* strontium magnesium gallium germanide (SrMgGaGe2) (I-4m2, No. 119): PET-MAD-S 1.6 (machine-learned potential) Hill shear modulus 22.97 GPa, Young's modulus (Voigt–Reuss–Hill average) 59.84 GPa, C11 90.98 GPa, C12 21.38 GPa, C13 35.28 GPa, C33 89.47 GPa
* lead zinc tin telluride (Pb3ZnSnTe5) (R3m, No. 160): PET-OMAD-S (machine-learned potential) Hill shear modulus 9.29 GPa, Young's modulus (Voigt–Reuss–Hill average) 26.00 GPa, C11 47.91 GPa, C12 41.40 GPa, C13 35.95 GPa, C33 64.22 GPa
* NiAuIn intermetallic (F-43m, No. 216): PBEsol+DMFT calculated band-gap energy 0.00 eV
* zirconium tungsten oxide (Zr3WO8) (P1, No. 1): r2SCAN ΔH_f -3.18 eV per atom
* yttrium iron aluminum carbide (YFe2Al2C) (P4/mmm, No. 123): PBEsol+DMFT largest lasting magnetic moment of any d shell in the paramagnetic regime 0.304 μB, instantaneous d-shell moment (maximum over sites) 1.712 μB, quasiparticle mass enhancement 1/Z 1.325
* MgTaCo2 intermetallic (P4/mmm, No. 123): HSE06 (remark: doubtful; without LO-TO splitting) ω_max(Γ) 270 cm^-1
* Ti2CGe (R3m, No. 160): r2SCAN resistivity–mean free path product in the basal plane 9.560 10⁻¹⁶ Ω m², ρλ along the c-axis 24.56 10⁻¹⁶ Ω m²
* indium aluminum phosphide (InAlP2) (I-42d, No. 122), -1.5% isotropic strain within the (001) plane: HISS+SOC lowest optical phonon frequency at Γ (imaginary shown as negative) 91.30 cm^-1
* ZrRuAu2 intermetallic (P4/mmm, No. 123): PBEsol bulk resistivity at room temperature 14.5 μΩ cm
* Ba4PI4Br (C2/m, No. 12), +0.8% isotropic strain within the (100) plane: vdW-DF-cx calculated minimum vertical band gap 1.992 eV
* Cu2CaCl4 (P-42m): PBEsol0 calculated band-gap energy 4.04 eV
* Ta5Cu intermetallic (C2/m, No. 12): PET-OMat-S (machine-learned potential) ΔH_f 0.07 eV per atom
* lead silicide (Pb7Si) (R3m, No. 160): r2SCAN mass density 7.886 g/cm^3, nearest-neighbor distance averaged over all atoms 2.886 angstrom, length of lattice vector a 4.782 angstrom, cell length c 47.16 angstrom, mean distance between the lead site and the 4 closest atoms 2.958 angstrom
* InAlB2As4 (Pmm2, No. 25): RPA@r2SCAN ΔH_f -0.03 eV per atom
* tetragonal YNbO4 (I4_1/a, No. 88), +2.4% isotropic strain within the (001) plane: PET-OMAD-S (machine-learned potential) strain energy 13.39 meV per atom, direction-averaged in-plane stress σ_ip (positive for tension) 7.025 GPa
* LaLuSbTe (R3m, No. 160): MS1 volume 30.6 Å3/atom
* beryllium zinc sulfide (BeZn2S3) (Imm2, No. 44), pressurized to 9 GPa: PBEsol lowest optical phonon frequency at Γ (imaginary shown as negative) 93.63 cm^-1, average ε_∞ 5.955, zero-frequency electronic refractive index (directional average) 2.440
* Co2NiSi3P6 (C2): HSE06 ΔH_f -0.16 eV per atom
* NbCoPb (F-43m): PET-OMat-S (machine-learned potential) B_0 130 GPa
* LaLuFe2O6 (R32): PBEsol magnetic moment per atom 0.58 μB/atom
* TiPdGe (P-62m), +1% uniaxial strain along [11-20]: PBEsol (remark: without LO-TO splitting) ω_max(Γ) 265 cm^-1
* MgAgI3 (R-3): r2SCAN+D3(BJ) lowest optical phonon frequency at Γ (imaginary shown as negative) 22.26 cm^-1, average ε_∞ 4.411, zero-frequency electronic refractive index (directional average) 2.100, birefringence (n_e − n_o) -0.193
* magnesium mercury selenide (Mg3HgSe4) (R-3m, No. 166): PBEsol volume 21.1 Å3/atom
* Sn4GeS5 (I4, No. 79): HSE06 volume 24.2 Å3/atom